Calculated properties

* SnPd₅Ca₆ (space group Immm): DFT-r2SCAN shear modulus μ 15.1 GPa, Young's modulus 41.8 GPa, ν 0.38, ρ_calc 5.47 g/cm^3, bulk modulus (K) 57.2 GPa, universal anisotropy factor A_U 4.5
* Y2Rh5InSi2 (space group P4/mbm): DFT-r2SCAN yttrium 4d density of states at the Fermi energy per eV per yttrium atom 0.30, rhodium 4d density of states at the Fermi energy per eV per rhodium atom 0.25, indium 5s density of states at the Fermi energy per eV per indium atom 0.037, indium 5p density of states at the Fermi energy per eV per indium atom 0.17, silicon 3p density of states at the Fermi energy per eV per silicon atom 0.13
* Pu₂ThCeN₄ (space group P2/m): DFT-r2SCAN magnetization M 0.00 μB/atom
* MgTa4Ir5 (space group P4/mmm), 193Ir Mössbauer spectrum: DFT-r2SCAN average isomer shift relative to Ir metal 0.84 mm/s
* Al₃CuRh₂Hf₃ (space group P6̄2m): DFT-r2SCAN absorptive part of the interband relative permittivity at 0.5 eV 9.1, absorptive part of the interband relative permittivity at 0.75 eV 17, absorptive part of the interband relative permittivity at 1 eV 43, absorptive part of the interband relative permittivity at 1.25 eV 49, absorptive part of the interband relative permittivity at 1.5 eV 33, absorptive part of the interband relative permittivity at 2 eV 24
* C₁₀H₁₁NO₄S (space group P1̄): r2SCAN+rVV10 computed band gap E_g 2.08 eV
* Al₂Au₁₂Ca₅ (space group C2/m): DFT-r2SCAN D(E_F) 0.35 per eV per atom
* RhLaSb (space group I4₁md): r2SCAN+rVV10 average volume per atom 24.9 Å³ per atom
* Pt₃BBi (space group C2/m): DFT-r2SCAN ε′(633 nm) 0.29, ε_2 at 633 nm 25
* Sr4MgSi2N6 (space group Fddd): r2SCAN + spin-orbit coupling spin splitting ΔE_VB 0.00 meV, valence-band spin-splitting coefficient α 0.00 eV Å, conduction-band spin splitting 0.00 meV, conduction-band spin-splitting coefficient α 0.00 eV Å
* PdRhMnSc (space group F4̄3m): DFT-r2SCAN CIE L* 73, a* (CIELAB colour) 6, CIELAB b* 7, C* (CIELAB color) 9
* scottyite (Cu₂BaSi₂O₇): r2SCAN+U Cu quadrupolar coupling constant C_Q (absolute value) 47.1 MHz, highest Cu NQR frequency 24.0 MHz, electric field gradient V_zz at Si 2.92 ×10²¹ V/m², quadrupole asymmetry parameter for silicon 0.60
* Pt₁₃Fe₃ (space group Amm2): DFT-r2SCAN iron 3d density of states at the Fermi energy per eV per iron atom 0.55, platinum 5d density of states at the Fermi energy per eV per platinum atom 0.72
* W₆NbTa₅ (space group Immm): DFT-r2SCAN average volume per atom 16.8 Å³ per atom
* Zn₂Ni₉Mn (space group P4/mmm): DFT-r2SCAN magnetization M 0.66 μB/atom
* LiZnPO4 (space group Pna21): DFT-r2SCAN conduction-band density-of-states effective mass 0.54 m0, conduction band effective density of states N_c at 300 K 9.8e+18 cm⁻³, energy difference between the first and second conduction bands 1.25 eV, hole effective mass 4.4 m0, m_dh* 7.5 m0, effective valence band density of states (300 K) 5.2e+20 cm⁻³
* Co₄Ti₃Sc (space group P4/mmm): DFT-r2SCAN ε′(633 nm) 13, ε_2 at 633 nm 20
* AlMg₂La₅ (space group I4/mmm): DFT-r2SCAN ω_p 2.50 eV, √⟨v_F²⟩ 2.59 ×10⁵ m/s, ρ_0 × λ 21.8 ×10⁻¹⁶ Ω m², plasma frequency along the direction where it is lowest 2.39 eV, highest plasma frequency ω_p in any direction 2.71 eV, resistivity scaling figure of merit ρλ for the best axis 18.9 ×10⁻¹⁶ Ω m²
* Ga₂FeZr₃Hf₃ (space group P6̄2m): DFT-r2SCAN minimum Hf–Fe interatomic distance 2.56 Å, minimum Zr–Ga interatomic distance 2.91 Å
* Rb₂GeBr₂Cl₄ (space group I4/mmm): DFT-HSE06 computed band gap E_g 2.49 eV
* Ag2PdCl4 (space group Cmce): DFT-r2SCAN formation enthalpy -0.65 eV/atom
* Ir3Si5 (space group P21/c): DFT-r2SCAN conduction-band density-of-states effective mass 4.3 m0, conduction band effective density of states N_c at 300 K 2.2e+20 cm⁻³, energy difference between the first and second conduction bands 0.00 eV, hole effective mass 1.5 m0, m_dh* 3.4 m0, effective valence band density of states (300 K) 1.6e+20 cm⁻³
* VSnSe₂ (space group P6̄m2): DFT-r2SCAN ρλ along the worst axis 44.5 ×10⁻¹⁶ Ω m²
* Zn₅Ni₄ (space group I4/mmm): DFT-r2SCAN nickel 3d density of states at the Fermi energy per eV per nickel atom 0.76, zinc 3d density of states at the Fermi energy per eV per zinc atom 0.010
* TaLiO₃ (space group P2₁3): DFT-r2SCAN band gap pressure coefficient 18.5 meV/GPa, computed dE_g/d ln V -2.38 eV, computed slope of the minimum direct gap vs. ln(V/V_0) -2.18 eV, bulk modulus (K) 129 GPa; vs lab value: TaLiO3 (R3c): bulk modulus 124.6 GPa (single crystal, 298 K, constant E, Reuss value from measured single-crystal elastic constants)
* La₂C (space group Fd3̄m): DFT-r2SCAN mean Bader effective charge Q_B of La 1.05 e, mean Bader effective charge Q_B of C -2.01 e
* Am₄O₃Br₄ (space group Pmm2): r2SCAN+rVV10 computed full band gap of the gapped spin channel 3.69 eV
* Li₄MnB₂O₆ (space group Pnnm): r2SCAN+U average volume per atom 9.2 Å³ per atom
* Ga₉AgSc₂ (space group P4/mmm): DFT-r2SCAN absorptive part of the interband relative permittivity at 0.5 eV 105, absorptive part of the interband relative permittivity at 0.75 eV 78, absorptive part of the interband relative permittivity at 1 eV 73, absorptive part of the interband relative permittivity at 1.25 eV 61, absorptive part of the interband relative permittivity at 1.5 eV 60, absorptive part of the interband relative permittivity at 2 eV 34
* Cr₃Ba₂As₂O₂ (space group I4/mmm): DFT-r2SCAN second-order elastic constant C11 142 GPa, second-order elastic constant C12 54.0 GPa, second-order elastic constant C13 50.5 GPa, second-order elastic constant C33 86.6 GPa, second-order elastic constant C44 52.5 GPa, second-order elastic constant C66 58.5 GPa
* NbScSi (space group P4/nmm): DFT-r2SCAN ρ_calc 4.93 g/cm^3
* CrTa2Se2S4 (space group R3m): r2SCAN+rVV10 chromium 3d density of states at the Fermi energy per eV per chromium atom 0.065, tantalum 5d density of states at the Fermi energy per eV per tantalum atom 1.25, selenium 4p density of states at the Fermi energy per eV per selenium atom 0.026, sulfur 3p density of states at the Fermi energy per eV per sulfur atom 0.17